At the HSE06@PBE level, a free-standing 2D crystal of ordered InCl0.5Br0.5 (strained +2% along both in-plane axes) (remark: doubtful) shows an E_vac − E_CBM of 2.42 eV.